Simulation summary

According to HSE06+D3, C20H13Br2N in No. 2 has a calculated E_g^dir of 3.874 eV.